DFT results

rVV10 predicts that CoIn4 (space group Pm-3m, cubic) has a V/N of 25.6 A^3/atom.
MACE-MPA-0 (machine-learned potential) gives MgSnBi2 (space group I-42d, tetragonal) a V/N of 38.7 A^3/atom.